Hf2TiZr6Ag3 [Cmmm]; mBEEF; formation energy -0.11 eV per atom
beryllium magnesium telluride BeMg3Te4 [Cm]; PET-OMAD-S (machine-learned potential); formation energy -0.67 eV per atom
Na2La4Ta2S11O [P1]; DFT (PBEsol); formation energy -1.77 eV per atom
copper lithium iodide Cu4LiI5 [R-3m]; r2SCAN meta-GGA; formation energy -0.35 eV per atom
potassium chromium molybdenum oxide K3CrMo2O6 [C2/m]; r2SCAN meta-GGA (remark: not the ground state; doubtful: the cell isn't fully relaxed); formation energy -1.83 eV per atom
Ga2AlNSb2 [I-4m2]; PET-OMat-S (machine-learned potential); formation energy 0.42 eV per atom
CsIBr6 [R-3m]; r2SCAN+D3(BJ)-ATM; formation energy -0.76 eV per atom
Cu3CsSSe [P3m1]; r2SCAN meta-GGA; formation energy -0.58 eV per atom
cesium potassium sodium hydride CsK3NaH5 [Cm]; DFT-LDA; formation energy -0.15 eV per atom
La-Pt-Cu-Ag compound La4Pt2Cu5Ag [Fmm2]; PET-OMat-S (machine-learned potential); formation energy -0.51 eV per atom
strontium gallium oxide Sr3GaO [Pm-3m]; TPSS; formation energy -1.26 eV per atom
BiAs3S2Te4 [R3m]; PET-OMat-S+D3(BJ) (machine-learned potential); formation energy -0.10 eV per atom
Ta-Hf-Mo compound TaHfMo4 [P-3m1]; PET-OMat-S (machine-learned potential); formation energy -0.04 eV per atom
Mo2Ta2S7Se [P3m1]; DFT-LDA (remark: doubtful: it includes the strain energy of another functional's geometry); formation energy -1.09 eV per atom
Ti3Ge2Si4 [C222]; DFT (PBEsol); formation energy -0.59 eV per atom
Ca-Ru-Ga compound Ca2RuGa3 [R-3m]; mBEEF (remark: doubtful: it includes the strain energy of another functional's geometry); formation energy -0.44 eV per atom
Au3Sn2In [P-6m2]; HSE06 hybrid DFT (remark: doubtful: it includes the strain energy of another functional's geometry); formation energy 0.08 eV per atom
CaPdAlSi2 [I-4m2]; DFT-LDA; formation energy -0.69 eV per atom
TlCaRhI6 [P312]; PET-MAD-S 1.6 (machine-learned potential); formation energy -1.03 eV per atom
hafnium cobalt zinc germanide Hf2CoZnGe2 [P3m1]; r2SCAN+rVV10; formation energy -0.47 eV per atom
BiN2F5 [Immm]; r2SCAN meta-GGA (remark: doubtful: it includes the strain energy of another functional's geometry); formation energy -1.43 eV per atom
calcium ruthenium copper silicide CaRuCuSi2 [I-4m2]; SCAN; formation energy -0.54 eV per atom
scandium niobium selenide ScNbSe4 [P2/c]; r2SCAN meta-GGA; formation energy -1.17 eV per atom
Ti-Ag-Al compound TiAgAl6 [P4/mmm]; optB88-vdW (remark: doubtful: it includes the strain energy of another functional's geometry); formation energy -0.12 eV per atom
titanium iridium germanide TiIrGe [P-6m2]; r2SCAN meta-GGA; formation energy -0.75 eV per atom
Al2In3AsSb4 [R3m]; BEEF-vdW; formation energy -0.14 eV per atom
K2TeS2 [Cmc21]; HSE06 hybrid DFT; formation energy -0.89 eV per atom
Rb5AgC2O6F2 [Pm]; SevenNet-l3i5 (machine-learned potential); formation energy -1.77 eV per atom
titanium vanadium nitride Ti2V2N3 [C2/m]; r2SCAN meta-GGA; formation energy -1.51 eV per atom
Zr-Ga-Al compound ZrGa2Al [P4/mmm]; DFT-LDA; formation energy -0.52 eV per atom
TiNbSb [I4mm]; r2SCAN meta-GGA; formation energy -0.38 eV per atom
TaIn3 [I4/mmm]; SCAN (remark: doubtful: it includes the strain energy of another functional's geometry); formation energy 0.17 eV per atom